Relaxed structures from a DFT study of a Ge dangling bond (backed by two Si and one Ge) near the interface of SiO2 on relaxed Si0.75Ge0.25(001)

They can include metastable forms and reference structures, such as a clean host or a free molecule. Learned potentials proposed many of the starting structures, and made any amorphous part.

A reaction's end (Ge24H5O73Si112, net moment 1 μB), relaxed in r2SCAN:
214
Lattice="10.9898 0 0 0 10.9898 0 0.0872 0.6446 30.3031" pbc="T T T"
H 2.738 8.349 0.029
O 10.657 5.238 0.132
O 10.918 0.373 0.298
O 5.293 9.132 0.426
O 3.516 10.961 0.375
Ge 6.613 1.214 0.536
Ge 1.735 7.324 0.54
Si 4.696 4.709 0.7
Si 6.572 6.271 0.715
Si 0.959 1.54 0.817
Si 9.869 10.197 0.786
Si 9.512 4.369 0.889
Si 5.775 8.238 1.721
Si 2.743 0.412 1.79
Si 5.603 2.914 1.933
Si 2.882 5.706 1.884
Si 0.12 8.504 1.922
Si 8.209 0.216 2.047
Si 10.831 2.971 2.183
Si 8.214 5.673 2.249
Si 4.217 7.111 3.231
Si 1.548 9.836 3.231
Si 4.154 1.62 3.259
Si 1.451 4.343 3.26
Si 9.694 7.158 3.316
Si 6.947 9.676 3.269
Si 9.534 1.558 3.48
Si 6.938 4.167 3.462
Ge 5.51 0.127 4.598
Si 2.868 8.469 4.638
Ge 0.075 0.149 4.663
Si 2.808 2.979 4.652
Ge 0.06 5.707 4.664
Ge 5.513 5.658 4.676
Si 8.345 8.463 4.718
Si 8.284 2.919 4.881
Ge 6.876 1.5 6.13
Ge 1.446 1.595 6.062
Si 4.137 4.309 6.092
Si 9.69 4.33 6.121
Ge 1.466 7.108 6.059
Ge 6.954 7.056 6.072
Si 4.17 9.801 6.074
Si 9.688 9.799 6.109
Si 2.82 0.188 7.444
Si 5.552 8.453 7.434
Si 8.321 0.163 7.48
Si 5.506 2.938 7.463
Si 0.064 2.957 7.462
Si 2.802 5.69 7.455
Si 8.318 5.682 7.476
Si 0.059 8.446 7.473
Si 4.147 1.581 8.822
Si 9.674 1.581 8.806
Si 1.443 4.307 8.81
Si 6.937 4.286 8.799
Si 4.169 7.088 8.783
Si 9.658 7.079 8.822
Si 1.456 9.806 8.812
Si 6.941 9.787 8.809
Si 8.326 2.947 10.17
Si 2.816 2.969 10.186
Ge 5.529 5.682 10.154
Ge 11.016 5.655 10.181
Si 2.828 8.446 10.176
Si 8.299 8.451 10.184
Ge 0.063 11.181 10.198
Ge 5.549 11.178 10.179
Ge 1.457 1.617 11.623
Ge 6.96 1.598 11.594
Si 4.157 4.328 11.571
Si 9.651 4.284 11.592
Ge 1.448 7.045 11.569
Ge 6.916 7.078 11.582
Si 4.179 9.797 11.569
Si 9.658 9.796 11.566
Si 5.567 3.033 12.926
Si 8.287 5.663 12.931
Si 11.008 8.397 12.91
Si 0.048 2.989 13.011
Si 2.789 5.643 12.983
Si 5.506 8.442 12.969
Si 2.88 11.186 12.955
Si 8.34 11.17 12.958
Si 1.376 9.83 14.143
Si 4.267 1.641 14.266
Si 9.652 1.613 14.325
Si 6.887 4.407 14.345
Si 9.653 6.995 14.28
Si 4.086 7.081 14.306
Si 6.974 9.76 14.268
Si 1.439 4.311 14.425
Si 8.284 3.031 15.64
Si 8.327 8.387 15.632
Ge 0.064 11.159 15.632
Ge 5.7 11.224 15.61
Si 2.832 2.868 15.714
Ge 0.05 5.748 15.817
Ge 5.475 5.806 15.78
Si 2.974 8.144 16.114
Ge 3.755 10.279 16.659
Si 1.993 0.886 16.803
Si 10.078 9.372 16.845
Si 7.103 1.587 17.009
Si 0.816 7.744 16.976
Si 4.205 4.231 17.084
Si 6.877 7.259 17.128
Ge 9.736 4.161 17.184
O 3.763 7.295 17.347
H 10.744 3.1 17.642
O 8.336 0.97 17.932
O 7.502 6.135 18.123
H 4.021 10.053 18.144
H 3.422 7.414 18.241
O 6.362 8.442 18.16
Si 5.46 2.638 18.26
O 3.252 4.844 18.307
O 9.688 9.77 18.404
O 1.803 0.694 18.459
O 1.055 7.613 18.637
O 4.241 1.634 18.701
Si 8.703 5.433 18.939
Si 8.811 10.944 19.093
O 0.831 5.116 19.341
Si 2.817 1.494 19.444
Si 2.273 4.436 19.52
O 9.721 6.597 19.46
O 2.024 2.875 19.621
O 6.124 3.119 19.658
Si 0.33 6.615 19.684
Si 6.456 9.062 19.651
O 7.455 10.326 19.728
O 9.71 0.706 20.228
O 4.984 9.547 20.17
O 8.054 4.753 20.267
Si 6.612 4.19 20.742
O 6.984 7.966 20.741
O 5.488 5.349 20.84
O 3.766 7.334 20.813
O 3.143 0.929 20.91
O 2.9 4.881 20.936
O 0.73 6.938 21.209
Si 4.074 5.857 21.412
Si 4.171 8.804 21.368
Si 10.255 11.285 21.703
O 2.847 9.57 21.868
O 9.918 9.714 21.858
O 0.855 11.425 21.966
O 6.774 3.422 22.143
Si 2.435 11.126 22.116
Si 6.726 7.982 22.346
O 5.24 8.604 22.59
O 9.465 1.127 22.835
Si 0.412 6.643 22.762
O 6.874 6.487 22.915
O 4.045 5.894 23.02
O 10.904 5.144 23.123
O 7.796 8.891 23.128
O 10.095 7.486 23.155
Si 9.404 8.921 23.158
O 2.998 0.555 23.571
O 1.727 6.979 23.65
O 5.009 2.19 23.725
Si 6.353 3.066 23.657
Si 9.077 1.83 24.238
O 7.51 2.157 24.292
Si 3.087 6.331 24.252
O 9.935 3.166 24.39
Si 10.032 4.758 24.44
Si 7.027 5.843 24.393
O 6.178 4.462 24.467
O 9.847 9.58 24.527
Si 3.942 1.362 24.61
O 8.579 5.455 24.564
O 2.792 5.018 25.128
O 3.862 7.41 25.172
O 3.032 2.428 25.406
O 9.378 0.918 25.529
O 6.466 6.929 25.47
O 4.663 11.408 25.724
O 10.835 5.192 25.768
Si 10.056 10.483 25.807
O 0.664 10.63 26.008
Si 3.162 3.844 26.159
Si 5.117 7.509 26.198
O 5.227 9.046 26.698
O 4.608 4.034 26.857
Si 4.497 10.457 27.04
O 9.4 9.793 27.118
O 2.911 10.253 27.299
O 2.155 3.87 27.395
Si 10.577 5.134 27.354
Si 1.429 10.843 27.416
O 4.866 6.579 27.498
O 9.083 5.66 27.703
O 1.339 1.413 27.77
O 10.71 3.612 27.942
Si 5.143 5.056 27.987
O 0.674 6.147 28.023
O 6.715 4.702 28.111
Si 1.171 2.935 28.241
O 5.073 11.092 28.435
O 0.621 9.996 28.535
Si 10.052 9.514 28.569
Si 7.953 5.436 28.832
O 10.087 7.97 28.993
O 4.442 4.9 29.44
Si 0.324 6.966 29.382
O 7.376 6.817 29.502
H 7.417 2.392 29.61
O 9.237 10.322 29.703
O 1.552 3.015 29.803
O 8.57 4.489 30.012
Si 5.076 11.229 30.074

A reaction's end (Ge24H5O73Si112, net moment 1 μB), relaxed in r2SCAN:
214
Lattice="10.9898 0 0 0 10.9898 0 0.0872 0.6446 30.3031" pbc="T T T"
H 2.74 8.367 0.034
O 10.646 5.271 0.13
O 10.916 0.372 0.3
O 5.299 9.142 0.421
O 3.518 10.966 0.377
Ge 6.615 1.223 0.53
Ge 1.736 7.336 0.534
Si 4.702 4.733 0.694
Si 6.583 6.287 0.717
Si 0.96 1.537 0.811
Si 9.863 10.198 0.78
Si 9.514 4.383 0.882
Si 5.78 8.25 1.717
Si 2.743 0.413 1.79
Si 5.6 2.924 1.92
Si 2.884 5.718 1.879
Si 0.117 8.507 1.916
Si 8.208 0.223 2.042
Si 10.836 2.978 2.169
Si 8.216 5.675 2.254
Si 4.22 7.118 3.226
Si 1.546 9.836 3.225
Si 4.156 1.625 3.252
Si 1.455 4.347 3.251
Si 9.697 7.159 3.313
Si 6.949 9.683 3.266
Si 9.538 1.564 3.468
Si 6.934 4.168 3.456
Ge 5.51 0.129 4.592
Si 2.809 2.98 4.645
Si 2.867 8.469 4.631
Ge 0.075 0.151 4.654
Ge 0.063 5.705 4.657
Ge 5.511 5.659 4.67
Si 8.346 8.464 4.712
Si 8.284 2.917 4.87
Ge 6.88 1.496 6.122
Ge 1.449 1.591 6.055
Si 4.139 4.306 6.087
Si 9.692 4.326 6.11
Ge 1.47 7.103 6.052
Ge 6.956 7.053 6.065
Si 4.171 9.797 6.064
Si 9.692 9.797 6.103
Si 2.821 0.18 7.435
Si 2.802 5.684 7.449
Si 5.55 8.447 7.425
Si 8.323 0.158 7.471
Si 5.508 2.931 7.456
Si 0.063 2.951 7.452
Si 8.319 5.675 7.466
Si 0.062 8.44 7.463
Si 4.152 1.567 8.812
Si 9.676 1.574 8.798
Si 1.444 4.298 8.801
Si 6.941 4.277 8.79
Si 4.173 7.077 8.778
Si 9.662 7.069 8.81
Si 1.461 9.795 8.804
Si 6.94 9.78 8.796
Ge 5.532 5.665 10.148
Si 8.327 2.937 10.164
Si 2.816 2.952 10.169
Ge 11.018 5.644 10.173
Si 2.834 8.434 10.172
Si 8.294 8.438 10.163
Ge 0.064 11.169 10.182
Ge 5.553 11.165 10.175
Si 9.65 9.778 11.536
Ge 1.468 1.597 11.604
Ge 6.963 1.588 11.593
Si 4.162 4.296 11.558
Si 9.653 4.269 11.587
Ge 1.453 7.029 11.56
Ge 6.922 7.064 11.57
Si 4.189 9.781 11.569
Si 5.566 3.01 12.937
Si 8.286 5.649 12.924
Si 10.993 8.39 12.872
Si 8.345 11.15 12.94
Si 2.879 11.174 12.937
Si 0.054 2.963 12.99
Si 2.798 5.611 12.962
Si 5.516 8.415 12.97
Si 1.406 9.774 14.13
Si 4.267 1.602 14.282
Si 9.662 1.584 14.305
Si 6.882 4.401 14.348
Si 4.098 7.03 14.304
Si 9.665 6.981 14.258
Si 6.998 9.731 14.263
Si 1.458 4.269 14.403
Si 8.29 3.005 15.61
Si 2.661 8.392 15.567
Si 8.358 8.368 15.634
Ge 0.09 11.136 15.596
Ge 5.737 11.194 15.621
Si 2.842 2.841 15.728
Ge 0.057 5.7 15.773
Ge 5.47 5.792 15.796
Ge 3.774 10.19 16.599
Si 2.012 0.845 16.796
Si 10.144 9.343 16.823
Si 0.861 7.661 16.929
Si 7.139 1.579 17.022
Si 4.21 4.212 17.106
Si 6.901 7.243 17.119
Ge 9.754 4.115 17.151
H 10.771 3.058 17.597
O 8.404 0.963 17.897
O 7.527 6.096 18.083
O 6.348 8.402 18.149
O 3.276 5.03 18.229
Si 5.452 2.565 18.297
O 1.804 0.702 18.444
O 9.812 9.782 18.382
O 1.066 7.521 18.599
O 4.319 1.428 18.659
H 3.31 9.415 18.82
Si 8.706 5.364 18.901
Si 8.903 10.941 19.06
O 0.864 5.046 19.341
Si 2.881 1.441 19.415
O 2.259 2.912 19.434
O 9.73 6.515 19.443
H 2.092 8.652 19.398
Si 2.369 4.485 19.464
Si 6.528 9.048 19.637
O 2.778 9.307 19.63
O 6.024 3.055 19.731
Si 0.333 6.531 19.67
O 7.56 10.284 19.658
O 9.766 0.733 20.199
O 8.041 4.651 20.196
O 5.107 9.614 20.15
O 7.057 7.939 20.702
Si 6.602 4.154 20.752
O 5.524 5.35 20.846
O 3.777 7.315 20.804
O 3.125 0.956 20.919
O 2.956 4.874 20.905
O 0.743 6.934 21.17
Si 4.09 8.864 21.215
Si 4.109 5.869 21.419
Si 10.267 11.312 21.694
O 9.887 9.751 21.835
O 0.859 11.427 21.981
O 2.932 9.624 22.076
O 6.814 3.433 22.168
Si 2.446 11.16 22.16
Si 6.695 7.992 22.296
O 5.214 8.595 22.454
Si 0.434 6.686 22.741
O 9.463 1.17 22.806
O 6.86 6.505 22.901
O 4.047 5.864 23.028
O 10.932 5.19 23.12
O 10.119 7.536 23.111
O 7.772 8.893 23.096
Si 9.375 8.946 23.13
O 2.948 0.701 23.596
O 1.754 7.036 23.611
O 5.012 2.26 23.746
Si 6.38 3.093 23.684
Si 9.086 1.86 24.219
Si 3.102 6.381 24.238
O 7.512 2.145 24.31
O 9.905 3.222 24.346
Si 10.044 4.807 24.426
Si 7.052 5.894 24.384
O 6.243 4.492 24.494
O 9.803 9.608 24.506
Si 3.93 1.45 24.628
O 8.616 5.55 24.551
O 3.895 7.46 25.143
O 2.76 5.111 25.163
O 3.028 2.519 25.423
O 9.445 0.965 25.508
O 6.492 6.976 25.464
O 4.643 11.482 25.737
O 10.848 5.196 25.768
Si 10.066 10.503 25.782
O 0.677 10.605 25.986
Si 3.152 3.929 26.174
Si 5.141 7.567 26.177
O 5.248 9.108 26.666
O 4.608 4.121 26.844
Si 4.498 10.502 27.03
O 9.401 9.834 27.102
O 2.919 10.27 27.3
O 2.164 3.915 27.427
Si 10.585 5.145 27.351
Si 1.433 10.858 27.392
O 4.892 6.656 27.495
O 1.34 1.436 27.719
O 9.092 5.676 27.701
O 10.715 3.625 27.945
Si 5.152 5.129 27.979
O 0.679 6.161 28.022
O 6.715 4.744 28.111
Si 1.178 2.946 28.23
O 5.075 11.119 28.434
Si 10.054 9.543 28.55
O 0.621 10.033 28.526
Si 7.962 5.46 28.829
O 10.096 7.996 28.967
O 4.443 4.963 29.428
Si 0.323 6.988 29.372
O 7.396 6.841 29.51
H 7.423 2.401 29.607
O 9.233 10.332 29.694
O 1.56 2.995 29.794
O 8.573 4.503 30.006
Si 5.078 11.241 30.071

A reaction's end (Ge24H5O73Si112, net moment 1 μB), relaxed in r2SCAN:
214
Lattice="10.9898 0 0 0 10.9898 0 0.0872 0.6446 30.3031" pbc="T T T"
H 2.746 8.358 0.032
O 10.648 5.263 0.13
O 10.926 0.39 0.289
O 5.297 9.136 0.419
O 3.516 10.962 0.373
Ge 6.613 1.221 0.531
Ge 1.74 7.333 0.538
Si 4.704 4.723 0.693
Si 6.584 6.278 0.711
Si 0.967 1.549 0.83
Si 9.874 10.21 0.761
Si 9.518 4.376 0.887
Si 5.78 8.243 1.713
Si 2.746 0.408 1.791
Si 5.6 2.919 1.925
Si 2.885 5.709 1.878
Si 0.116 8.512 1.907
Si 8.212 0.218 2.033
Si 10.832 2.977 2.186
Si 8.215 5.672 2.252
Si 4.22 7.111 3.223
Si 1.545 9.834 3.224
Si 4.156 1.62 3.254
Si 1.455 4.345 3.256
Si 9.696 7.16 3.307
Si 6.951 9.678 3.259
Si 9.532 1.557 3.472
Si 6.934 4.165 3.458
Ge 5.511 0.123 4.59
Si 2.807 2.975 4.647
Si 2.865 8.463 4.627
Ge 0.072 0.146 4.655
Ge 0.06 5.706 4.655
Ge 5.509 5.655 4.671
Si 8.343 8.46 4.71
Si 8.279 2.912 4.873
Ge 6.874 1.492 6.123
Ge 1.444 1.588 6.056
Si 4.135 4.302 6.088
Si 9.688 4.324 6.108
Ge 1.466 7.102 6.051
Ge 6.952 7.051 6.064
Si 4.167 9.793 6.061
Si 9.687 9.793 6.102
Si 2.817 0.175 7.434
Si 2.795 5.68 7.447
Si 5.543 8.443 7.424
Si 0.057 2.949 7.452
Si 5.502 2.926 7.455
Si 8.314 5.67 7.465
Si 0.057 8.435 7.462
Si 8.317 11.143 7.47
Si 4.145 1.564 8.812
Si 9.668 1.57 8.797
Si 1.437 4.295 8.8
Si 6.933 4.273 8.789
Si 4.163 7.074 8.776
Si 9.656 7.064 8.809
Si 1.454 9.79 8.802
Si 6.933 9.777 8.795
Ge 5.521 5.66 10.145
Si 2.808 2.948 10.167
Si 8.316 2.931 10.163
Ge 11.01 5.641 10.174
Si 2.824 8.43 10.173
Si 8.286 8.434 10.16
Ge 0.055 11.162 10.18
Ge 5.545 11.162 10.176
Si 9.638 9.773 11.536
Ge 1.462 1.588 11.598
Ge 6.954 1.585 11.596
Si 4.152 4.293 11.557
Si 9.643 4.264 11.583
Ge 1.439 7.029 11.565
Ge 6.908 7.062 11.564
Si 4.18 9.778 11.569
Si 5.549 3.003 12.938
Si 8.27 5.645 12.913
Si 10.98 8.393 12.879
Si 8.332 11.141 12.943
Si 2.868 11.168 12.938
Si 0.044 2.95 12.978
Si 2.789 5.611 12.96
Si 5.507 8.414 12.968
Si 1.402 9.769 14.139
Si 4.258 1.587 14.288
Si 9.659 1.572 14.3
Si 6.869 4.4 14.34
Si 4.083 7.039 14.301
Si 9.636 6.98 14.253
Si 6.978 9.733 14.273
Si 1.443 4.257 14.386
Si 8.279 2.995 15.589
Si 2.658 8.4 15.579
Si 8.334 8.366 15.645
Ge 0.088 11.132 15.607
Ge 5.696 11.17 15.643
Si 2.826 2.834 15.715
Ge 11.023 5.684 15.742
Ge 5.461 5.801 15.785
Ge 3.764 10.147 16.721
Si 2.015 0.844 16.807
Si 10.139 9.324 16.818
Si 0.85 7.623 16.902
Si 7.131 1.573 16.999
Ge 9.736 4.105 17.126
Si 4.188 4.223 17.076
Si 6.873 7.248 17.142
H 10.75 3.05 17.582
O 8.395 0.957 17.886
O 7.502 6.091 18.092
O 3.252 5.064 18.185
O 6.316 8.387 18.201
Si 5.447 2.583 18.259
O 9.811 9.773 18.382
O 1.783 0.796 18.475
O 4.348 1.406 18.617
O 1.045 7.409 18.557
Si 8.686 5.338 18.884
Si 8.894 10.936 19.044
H 1.821 9.983 19.111
H 2.223 8.515 19.21
O 0.837 4.971 19.345
O 2.573 9.411 19.308
Si 2.942 1.465 19.414
Si 2.382 4.524 19.446
O 2.399 2.954 19.5
O 9.707 6.476 19.454
O 5.954 3.089 19.715
Si 0.311 6.467 19.657
Si 6.505 9.066 19.668
O 7.547 10.293 19.654
O 9.767 0.716 20.186
O 8.025 4.613 20.176
O 5.099 9.644 20.233
Si 6.568 4.173 20.725
O 5.536 5.413 20.81
O 7.06 7.986 20.759
O 3.181 0.952 20.91
O 2.944 5.015 20.865
O 3.835 7.428 20.861
O 0.74 6.876 21.151
Si 4.133 5.939 21.403
Si 4.236 8.903 21.398
Si 10.292 11.302 21.671
O 9.952 9.732 21.825
O 0.89 11.44 21.928
O 2.963 9.643 22.045
O 6.743 3.456 22.147
Si 2.472 11.18 22.142
Si 6.789 8.014 22.364
O 5.32 8.651 22.614
Si 0.458 6.628 22.725
O 9.493 1.154 22.79
O 6.919 6.51 22.922
O 4.096 5.879 23.014
O 10.948 5.141 23.13
O 10.154 7.493 23.102
Si 9.479 8.933 23.139
O 7.873 8.904 23.157
O 2.954 0.699 23.591
O 1.782 6.986 23.588
Si 6.361 3.102 23.669
O 4.988 2.281 23.774
Si 9.074 1.835 24.195
O 7.503 2.135 24.241
Si 3.131 6.347 24.23
O 9.904 3.186 24.373
Si 10.064 4.771 24.444
Si 7.084 5.884 24.405
O 6.262 4.491 24.5
O 9.989 9.588 24.491
Si 3.926 1.436 24.645
O 8.644 5.529 24.578
O 2.801 5.058 25.131
O 3.902 7.429 25.149
O 9.371 0.907 25.474
O 3.013 2.474 25.47
O 6.509 6.968 25.475
O 4.655 11.453 25.728
O 10.878 5.16 25.779
Si 10.105 10.507 25.776
O 0.696 10.728 26.016
Si 3.166 3.902 26.184
Si 5.15 7.545 26.184
O 5.251 9.085 26.673
O 4.627 4.088 26.845
Si 4.508 10.485 27.033
O 9.442 9.8 27.077
O 2.929 10.257 27.3
O 2.185 3.936 27.443
Si 10.604 5.131 27.362
Si 1.462 10.886 27.428
O 4.898 6.626 27.494
O 9.107 5.657 27.701
O 1.424 1.449 27.818
O 10.743 3.615 27.966
Si 5.166 5.1 27.98
O 0.687 6.161 28.025
O 6.732 4.725 28.105
Si 1.217 2.97 28.276
O 5.083 11.111 28.433
Si 10.072 9.537 28.541
O 0.637 10.028 28.526
Si 7.974 5.445 28.83
O 10.103 7.995 28.973
O 4.456 4.935 29.428
Si 0.329 6.984 29.378
O 7.401 6.826 29.504
H 7.413 2.4 29.603
O 9.249 10.348 29.668
O 1.579 3.052 29.841
O 8.581 4.49 30.009
Si 5.078 11.237 30.072

A reaction's end (Ge24H5O73Si112, net moment 1 μB), relaxed in r2SCAN:
214
Lattice="10.9898 0 0 0 10.9898 0 0.0872 0.6446 30.3031" pbc="T T T"
H 2.75 8.358 0.021
O 10.656 5.26 0.132
O 10.931 0.399 0.279
O 5.302 9.139 0.405
O 3.522 10.965 0.362
Ge 6.615 1.225 0.521
Ge 1.744 7.335 0.531
Si 4.706 4.715 0.685
Si 6.583 6.276 0.697
Si 9.881 10.216 0.749
Si 0.972 1.557 0.823
Si 9.521 4.376 0.885
Si 5.783 8.244 1.699
Si 2.751 0.414 1.78
Si 5.606 2.921 1.922
Si 2.889 5.711 1.867
Si 0.121 8.518 1.899
Si 8.216 0.222 2.02
Si 10.835 2.98 2.184
Si 8.215 5.679 2.242
Si 4.158 1.625 3.248
Si 1.457 4.353 3.249
Si 4.223 7.116 3.21
Si 6.952 9.684 3.247
Si 1.549 9.841 3.215
Si 9.697 7.168 3.297
Si 9.531 1.561 3.464
Si 6.938 4.173 3.451
Ge 5.514 0.13 4.582
Ge 0.074 0.154 4.645
Si 2.809 2.984 4.639
Ge 0.062 5.715 4.648
Si 2.869 8.47 4.617
Ge 5.511 5.664 4.661
Si 8.345 8.47 4.7
Si 8.282 2.92 4.866
Ge 1.442 1.6 6.045
Ge 1.468 7.114 6.042
Ge 6.875 1.503 6.116
Si 4.135 4.315 6.077
Si 9.69 4.334 6.101
Ge 6.951 7.062 6.054
Si 4.168 9.8 6.054
Si 9.687 9.805 6.092
Si 2.813 0.186 7.42
Si 5.502 2.942 7.444
Si 0.059 2.96 7.446
Si 2.798 5.693 7.44
Si 5.546 8.453 7.42
Si 8.319 0.167 7.464
Si 8.313 5.684 7.454
Si 0.058 8.451 7.451
Si 4.14 1.578 8.792
Si 9.668 1.585 8.794
Si 1.439 4.308 8.793
Si 6.932 4.29 8.779
Si 4.163 7.088 8.773
Si 9.656 7.082 8.793
Si 1.448 9.811 8.795
Si 6.937 9.791 8.791
Ge 5.523 5.675 10.142
Si 2.808 2.956 10.158
Si 8.315 2.951 10.155
Ge 11.007 5.659 10.156
Si 2.819 8.454 10.16
Si 8.298 8.45 10.155
Ge 0.051 11.179 10.187
Ge 5.54 11.184 10.155
Si 4.152 4.297 11.546
Ge 1.432 7.052 11.543
Si 4.176 9.806 11.55
Ge 1.455 1.61 11.605
Ge 6.943 1.602 11.577
Si 9.64 4.292 11.569
Ge 6.918 7.082 11.554
Si 9.639 9.792 11.552
Si 5.556 3.019 12.937
Si 2.78 5.627 12.921
Si 8.276 5.669 12.912
Si 5.512 8.45 12.935
Si 10.988 8.397 12.896
Si 2.878 11.188 12.945
Si 8.302 11.16 12.938
Si 0.036 2.988 12.974
Si 1.378 9.816 14.126
Si 4.1 7.049 14.22
Si 4.263 1.621 14.295
Si 9.622 1.613 14.267
Si 6.877 4.422 14.339
Si 9.624 7.004 14.274
Si 6.937 9.769 14.288
Si 1.424 4.324 14.373
Si 8.278 3.026 15.594
Si 8.307 8.404 15.646
Ge 11.021 11.165 15.561
Si 2.817 2.911 15.675
Ge 5.667 11.193 15.704
Ge 11.025 5.741 15.777
Ge 5.463 5.839 15.756
Si 2.834 8.191 15.845
Ge 3.592 10.272 16.648
Si 1.895 0.985 16.747
Si 10.105 9.376 16.809
Si 7.123 1.617 17.013
H 3.58 7.474 16.98
Si 0.814 7.708 16.96
Ge 9.742 4.138 17.129
Si 4.192 4.268 17.059
Si 6.859 7.284 17.16
H 10.752 3.08 17.588
O 8.373 1.016 17.923
O 7.512 6.128 18.096
Si 5.424 2.623 18.243
O 3.273 5.056 18.207
O 6.294 8.403 18.251
O 1.697 0.881 18.392
O 3.38 9.824 18.385
O 9.766 9.814 18.364
O 4.282 1.48 18.546
O 1.017 7.562 18.604
H 3.851 9.007 18.572
Si 8.699 5.373 18.889
Si 8.883 10.976 19.059
O 0.861 5.064 19.313
Si 2.874 1.468 19.352
O 2.341 2.964 19.541
Si 2.374 4.534 19.454
O 9.716 6.504 19.474
O 5.932 3.093 19.712
Si 0.331 6.554 19.662
Si 6.53 9.081 19.718
O 7.547 10.321 19.683
O 9.767 0.735 20.202
O 8.025 4.615 20.157
O 5.133 9.647 20.322
Si 6.576 4.164 20.718
O 3.136 0.913 20.833
O 5.552 5.408 20.825
O 7.085 8.006 20.812
O 2.947 5.024 20.873
O 3.886 7.431 20.858
O 0.746 6.9 21.178
Si 4.145 5.934 21.403
Si 4.272 8.879 21.464
Si 10.285 11.293 21.68
O 9.933 9.723 21.823
O 2.928 9.611 21.944
O 0.879 11.428 21.956
O 6.766 3.44 22.137
Si 2.464 11.162 22.091
Si 6.807 8.017 22.417
Si 0.455 6.627 22.739
O 5.327 8.639 22.693
O 9.483 1.138 22.803
O 6.94 6.505 22.943
O 4.104 5.893 23.014
O 10.943 5.136 23.129
O 10.148 7.487 23.128
O 7.882 8.909 23.216
Si 9.491 8.935 23.153
O 3.005 0.649 23.535
O 1.778 6.971 23.613
Si 6.37 3.091 23.658
O 5.009 2.251 23.753
Si 9.085 1.829 24.207
Si 3.133 6.329 24.236
O 7.518 2.15 24.258
O 9.939 3.165 24.382
Si 10.073 4.753 24.447
Si 7.085 5.859 24.419
O 6.241 4.479 24.485
O 10.04 9.604 24.481
Si 3.944 1.398 24.613
O 8.638 5.482 24.596
O 2.821 5.02 25.113
O 3.898 7.407 25.166
O 3.029 2.434 25.442
O 9.367 0.899 25.489
O 6.509 6.941 25.492
O 4.663 11.413 25.703
O 10.888 5.159 25.777
Si 10.124 10.509 25.778
O 0.711 10.747 26.026
Si 3.181 3.862 26.165
Si 5.148 7.52 26.198
O 5.257 9.06 26.688
O 4.637 4.05 26.841
Si 4.518 10.467 27.026
O 9.461 9.782 27.068
O 2.939 10.243 27.301
O 2.192 3.911 27.417
Si 10.612 5.121 27.36
Si 1.477 10.879 27.439
O 4.89 6.594 27.501
O 9.114 5.647 27.698
O 1.448 1.436 27.847
O 10.752 3.604 27.96
Si 5.168 5.067 27.977
O 0.696 6.149 28.027
O 6.738 4.709 28.1
Si 1.228 2.964 28.274
O 5.092 11.112 28.419
Si 10.083 9.526 28.536
O 0.649 10.013 28.527
Si 7.977 5.436 28.823
O 10.107 7.985 28.972
O 4.461 4.9 29.427
Si 0.335 6.977 29.376
O 7.402 6.818 29.491
H 7.413 2.407 29.594
O 9.259 10.346 29.657
O 1.584 3.069 29.84
O 8.586 4.488 30.007
Si 5.083 11.239 30.059
